Calculated properties

| Compound | Case | Functional | Remark | Result |
|---|---|---|---|---|
| bare Ru(0001) | reaction HfCl4 → HfCl3* + Cl* at a full inhibitor layer of pyridine (bound by pyridine → pyridine*; 2.5 per nm²), 1.57 nm² cell, gas at 10 Pa | transition-state theory on optB88-vdW//r2SCAN+rVV10 | not checked against measurements; the inhibitors move aside, over an unknown barrier; with estimated vibrations | Arrhenius activation energy of the reaction from the adsorbed state (250 °C) 0.36 eV; log10 of the rate constant of the reaction from the adsorbed state in s⁻¹ (250 °C) 9.6; log10 of the reverse rate constant in s⁻¹ (250 °C) 2.3; log10 of the forward rate per site in s⁻¹, ignoring the reverse reaction (250 °C) 4.1 |
| amorphous HfO2 with 6.7 OH per nm² | reaction [CHO2]* + HfCp(NMe2)3 → NMe2* + [CHO2]Hf(C5H5)(NMe2)2* (HfCp(NMe2)3 = (cyclopentadienyl)tris(dimethylamido)hafnium) at a full inhibitor layer of HCOOH (bound by HCOOH + OH* → CHO2* + H2O; 6.7 per nm²), less one molecule per cell,, 1.19 nm² cell, gas at 10 Pa | transition-state theory on HSE06-D3(BJ)//r2SCAN+rVV10 | not checked against measurements; from a constrained structure, not a true saddle; one patch of a glass that a learned potential made; the top may be a constrained point on the way into the layer; with estimated vibrations | Arrhenius activation energy of the reaction from the adsorbed state (250 °C) 0.67 eV; log10 of the rate constant of the reaction from the adsorbed state in s⁻¹ (250 °C) 1.6; log10 of the reverse rate constant in s⁻¹ (250 °C) 4.3; log10 of the forward rate per site in s⁻¹, ignoring the reverse reaction (250 °C) -3.9 |
| bare (100) face of TiN | reaction Mo(PhEt)2 → C16H19Mo* + H* (by C-H scission, on the surface's metal atoms; Mo(PhEt)2 = bis(ethylbenzene)molybdenum) at a full inhibitor layer of aniline (bound by aniline → C6H6N* + ½ H2; 4.5 per nm²), less one molecule per cell,, 1.78 nm² cell, gas at 10 Pa | transition-state theory on optB88-vdW//r2SCAN+rVV10 | not checked against measurements; other bonds change too; with estimated vibrations | Arrhenius activation energy of the reaction from the adsorbed state (250 °C) 1.62 eV; log10 of the rate constant of the reaction from the adsorbed state in s⁻¹ (250 °C) -2.8; log10 of the reverse rate constant in s⁻¹ (250 °C) 11.0 |
| β-phase Si<sub>3</sub>N<sub>4</sub>(0001) covered by 6.0 OH and 6.0 NH per nm² | reaction O-H* + HfCl4 → O-HfCl3* + HCl at a full inhibitor layer of bis(dimethylamino)dimethylsilane (bound by SiMe2(NMe2)2 + H* → SiC4H12N* + C2H7N; 2.0 per nm²), 1.50 nm² cell, gas at 10 Pa | transition-state theory on rev-vdW-DF2//r2SCAN+rVV10 | not checked against measurements; the slab has a lower form; with estimated vibrations | Arrhenius activation energy of the reaction from the adsorbed state (250 °C) 1.48 eV; log10 of the rate constant of the reaction from the adsorbed state in s⁻¹ (250 °C) -1.1; log10 of the reverse rate constant in s⁻¹ (250 °C) 10.4; log10 of the reaction probability per collision (250 °C) -12.8 |
| bare (111) face of copper | reaction PhNMe2 → C8H10N* + H* (by C-H scission; PhNMe2 = N,N-dimethylaniline), 0.88 nm² cell, gas at 10 Pa | transition-state theory on rev-vdW-DF2//r2SCAN+rVV10 | this method missed its lab check on sticking probabilities | Arrhenius activation energy of the reaction from the adsorbed state (250 °C) 0.97 eV; log10 of the rate constant of the reaction from the adsorbed state in s⁻¹ (250 °C) 3.1; log10 of the reverse rate constant in s⁻¹ (250 °C) 8.7; log10 of the reaction probability per collision (250 °C) -5.7 |
| bare (110) face of molybdenum | reaction [C2H5O]* + HfCl4 → Cl* + [C2H5O]HfCl3 at a full inhibitor layer of ethanol (bound by EtOH → C2H5O* + ½ H2; 5.9 per nm²), less one molecule per cell,, 1.54 nm² cell, gas at 10 Pa | transition-state theory on r2SCAN+rVV10 | not checked against measurements; from a constrained structure, not a true saddle; its electronic state is in doubt; the reference layer relaxed to a lower form; the top may be a constrained point on the way into the layer; with estimated vibrations | Arrhenius activation energy of the reaction from the adsorbed state (250 °C) 0.48 eV; log10 of the prefactor of the reaction from the adsorbed state in s⁻¹ (250 °C) 12.8; log10 of the rate constant of the reaction from the adsorbed state in s⁻¹ (250 °C) 8.2 |
| a-Al<sub>2</sub>O<sub>3</sub> with an OH site density of 7.2 sites/nm² | reaction [C5H7O2]* + Mo(PhEt)2 → [C5H7O2]Mo(PhEt)* + PhEt (Mo(PhEt)2 = bis(ethylbenzene)molybdenum) at a full inhibitor layer of acetylacetone (enol) (bound by Hacac + OH* → C5H7O2* + H2O; 3.6 per nm²), less one molecule per cell,, 1.11 nm² cell, gas at 10 Pa | transition-state theory on HSE06-D3(BJ)//r2SCAN+rVV10 | not checked against measurements; a lower path may exist; crowded by its periodic images; from a constrained structure, not a true saddle; one patch of a glass that a learned potential made; the slab has a lower form; with estimated vibrations | Arrhenius activation energy of the reaction from the adsorbed state (250 °C) 3.28 eV; log10 of the rate constant of the reaction from the adsorbed state in s⁻¹ (250 °C) -19.4 |
| bare (110) face of tungsten | reaction HfCl4 → HfCl3* + Cl* at a full inhibitor layer of diethyl sulfide (bound by Et2S → C2H5S* + C2H5*; 2.7 per nm²), less one molecule per cell,, 1.48 nm² cell, gas at 10 Pa | transition-state theory on r2SCAN+rVV10 | not checked against measurements; with estimated vibrations | Arrhenius activation energy of the reaction from the adsorbed state (250 °C) 0.46 eV; log10 of the prefactor of the reaction from the adsorbed state in s⁻¹ (250 °C) 13.1; log10 of the rate constant of the reaction from the adsorbed state in s⁻¹ (250 °C) 8.7; log10 of the reverse rate constant in s⁻¹ (250 °C) 11.7; log10 of the forward rate per site in s⁻¹, ignoring the reverse reaction (250 °C) 4.1 |
| Cl-passivated Si(100)-2×1 with each dimer atom bonded to one Cl | reaction Cl* + SiMe3(NMe2) → NMe2* + SiMe3Cl (SiMe3(NMe2) = (dimethylamino)trimethylsilane), 1.18 nm² cell, gas at 10 Pa | transition-state theory on HSE06-D3(BJ)//r2SCAN+rVV10 | r2SCAN+rVV10 missed its lab check on sticking probabilities; a higher saddle may lie on the way | Arrhenius activation energy of the reaction from the adsorbed state (250 °C) 1.89 eV; log10 of the rate constant of the reaction from the adsorbed state in s⁻¹ (250 °C) -9.4; log10 of the reverse rate constant in s⁻¹ (250 °C) -9.7; log10 of the reaction probability per collision (250 °C) -22.6 |
| dried amorphous SiO<sub>2</sub> with 1.4 × 10¹⁴ free OH/cm² and strained, exposed surface Si | reaction O-H* + Ru(tmm)(CO)3 → O-Ru(CO)3(tmm·H)* (Ru(tmm)(CO)3 = tricarbonyl(trimethylenemethane)ruthenium) at a full inhibitor layer of aniline (bound by aniline → C6H6N* + H*; 1.4 per nm²), less one molecule per cell,, 1.45 nm² cell, gas at 10 Pa | transition-state theory on rev-vdW-DF2//r2SCAN+rVV10 | not checked against measurements; one patch of a glass that a learned potential made; the slab has a lower form; with estimated vibrations | Arrhenius activation energy of the reaction from the adsorbed state (250 °C) 0.98 eV; log10 of the rate constant of the reaction from the adsorbed state in s⁻¹ (250 °C) 3.1; log10 of the reverse rate constant in s⁻¹ (250 °C) 1.4; log10 of the forward rate per site in s⁻¹, ignoring the reverse reaction (250 °C) -5.9 |
| AlN(0001), with NH2 on three in four of the top Al atoms and NH3 on the rest | reaction N-H* + Mo(NtBu)2(NMe2)2 → N-Mo(NtBu)2(NMe2)* + HNMe2 (Mo(NtBu)2(NMe2)2 = bis(tert-butylimido)bis(dimethylamido)molybdenum), 1.00 nm² cell, gas at 10 Pa | transition-state theory on optB88-vdW//r2SCAN+rVV10 | r2SCAN+rVV10 missed its lab check on sticking probabilities; a lower path may exist; crowded by its periodic images; the polar slab has an unscreened field | Arrhenius activation energy of the reaction from the adsorbed state (250 °C) 1.29 eV; log10 of the rate constant of the reaction from the adsorbed state in s⁻¹ (250 °C) -3.5 |
| bare C54-phase TiSi<sub>2</sub>(001) | reaction Hf(NMe2)4 → C8H23HfN4* + H* (by C-H scission; Hf(NMe2)4 = tetrakis(dimethylamido)hafnium) at a full inhibitor layer of (dimethylamino)trimethylsilane (bound by SiMe3(NMe2) → SiC3H9* + C2H6N*; 1.3 per nm²), 1.57 nm² cell, gas at 10 Pa | transition-state theory on r2SCAN+rVV10 | not checked against measurements; the slab has a lower form; with estimated vibrations | Arrhenius activation energy of the reaction from the adsorbed state (250 °C) 1.04 eV; log10 of the prefactor of the reaction from the adsorbed state in s⁻¹ (250 °C) 8.1; log10 of the rate constant of the reaction from the adsorbed state in s⁻¹ (250 °C) -1.9; log10 of the reverse rate constant in s⁻¹ (250 °C) 7.0; log10 of the reaction probability per collision (250 °C) -15.2 |
| Cu2O(100) with 5.6 bridging OH per nm² (a model of copper's native oxide) | reaction Ru(EtCp)2 → C14H17Ru* + H* (by C-H scission, and then H2O leaves to the gas; Ru(EtCp)2 = bis(ethylcyclopentadienyl)ruthenium) at a full inhibitor layer of bis(dimethylamino)dimethylsilane (bound by SiMe2(NMe2)2 + H* → SiC4H12N* + C2H7N; 1.4 per nm²), less one molecule per cell,, 1.43 nm² cell, gas at 10 Pa | transition-state theory on optB88-vdW//r2SCAN+rVV10 | not checked against measurements; with estimated vibrations | Arrhenius activation energy of the reaction from the adsorbed state (250 °C) 1.59 eV; log10 of the rate constant of the reaction from the adsorbed state in s⁻¹ (250 °C) -1.7; log10 of the reverse rate constant in s⁻¹ (250 °C) 11.0; log10 of the reaction probability per collision (250 °C) -7.2 |
| H-passivated Ge(100)-2×1 with each dimer atom bonded to one H | reaction Ge-H* + GeCl4 → Ge-Cl* + GeHCl3, 1.28 nm² cell, gas at 10 Pa | transition-state theory on HSE06-D3(BJ)//r2SCAN+rVV10 | r2SCAN+rVV10 missed its lab check on sticking probabilities; with estimated vibrations | Arrhenius activation energy of the reaction from the adsorbed state (250 °C) 1.18 eV; log10 of the rate constant of the reaction from the adsorbed state in s⁻¹ (250 °C) 1.1; log10 of the reverse rate constant in s⁻¹ (250 °C) -1.2; log10 of the reaction probability per collision (250 °C) -10.6 |